PbPaF6 (Fm-3m, cubic) / r²SCAN / absolute value of the spin moment μ_S at the Pa site (SOC included) 0.75 Bohr magnetons / total spin magnetic moment with spin-orbit coupling 0.95 μB per formula unit
Li5Br4Cl (P3m1) / r²SCAN / ΔE(VB1–VB2) 0.00 eV
RbCm2F8 (C2/m, monoclinic) / r²SCAN / net magnetisation 13 μB per formula unit / magnetisation μ_0M 0.89 T / spin polarisation at the Fermi level 100 %
CoRhTiSe4 (Cm) / r²SCAN / average volume per atom 18.7 Å³/atom
Ba3MoO6 (C2/m, monoclinic) / r²SCAN / principal component of the electric field gradient at the molybdenum site -1.09 ×10²¹ V/m² / asymmetry parameter η of the Mo EFG tensor 0.82 / magnitude of the Mo quadrupole coupling constant 0.577 MHz / position of the highest-frequency peak in the molybdenum NQR spectrum 0.157 MHz
BaAg(SO4)2 (C2/m, monoclinic) / r²SCAN / electron band mass 6.40 m_e
MnCoPt6 (C2/m, monoclinic) / r²SCAN / nearest-neighbour bond length d(Co–Pt) 2.73 Å / d_NN(Pt–Pt) 2.74 Å / nearest-neighbour bond length d(Mn–Pt) 2.75 Å
Hf3TaN (Pmn2_1, orthorhombic) / r²SCAN / ε″ (interband, 0.5 eV) 50 / ε″ (interband, 0.75 eV) 33 / ε″ (interband, 1 eV) 26 / ε″ (interband, 1.25 eV) 27 / ε″ (interband, 1.5 eV) 25 / ε″ (interband, 2 eV) 20
CdIn2SnBr6 (P4mm, tetragonal) / HSE / theoretical band gap E_g 1.66 eV
V2MnGe (Ama2) / r²SCAN (remark: metallic, and in good metals electrons carry most of the heat) / bulk-to-shear modulus ratio 1.35 / P-wave velocity V_P 6.11 km s⁻¹ / transverse speed of sound 3.73 km s⁻¹ / Debye sound velocity v_D 4.11 km s⁻¹ / Θ_D 521 K / minimum phonon thermal conductivity 1.4 W m-1 K-1
La2Pd2In3 (C2/m) / r²SCAN / plasma frequency 3.55 eV / RMS Fermi velocity 4.34 ×10⁵ m/s / product of resistivity and mean free path 18.0 ×10⁻¹⁶ Ω m² / lowest plasma frequency ω_p 3.26 eV / maximum plasma frequency 4.01 eV / ρ_0λ along the best axis 14.4 ×10⁻¹⁶ Ω m²
ThSiS (I4/mmm) / r²SCAN (remark: metallic, and in good metals electrons carry most of the heat) / bulk-to-shear modulus ratio 1.60 / P-wave velocity V_P 5.18 km s⁻¹ / transverse speed of sound 3.03 km s⁻¹ / Debye sound velocity v_D 3.36 km s⁻¹ / Θ_D 357 K / minimum phonon thermal conductivity 0.80 W m-1 K-1
RbCeTeSe (R3m, rhombohedral) / r2SCAN+rVV10 / single-crystal elastic constant C11 61.5 GPa / single-crystal elastic constant C12 18.1 GPa / single-crystal elastic constant C13 21.2 GPa / single-crystal elastic constant C33 49.9 GPa / single-crystal elastic constant C44 21.5 GPa / single-crystal elastic constant C14 8.9 GPa
CuAgZn5 (P4/mmm, tetragonal) / r²SCAN / CIELAB lightness L* 85 / color coordinate a* 9 / color parameter b* 0.00 / chroma in the CIE L*a*b* colour space 9
MoO(AsO4) (P4/n) / r2SCAN+U+rVV10 / Bader volume averaged over Mo sites 9.9 Å³ / Bader volume averaged over As sites 7.4 Å³ / Bader volume averaged over O sites 13.2 Å³
Sr2CuAl (Amm2, orthorhombic) / r²SCAN / bandwidth of hyperbolic dispersion 0.18 eV / average interband contribution to Im(ε) in the 800–2500 nm range 24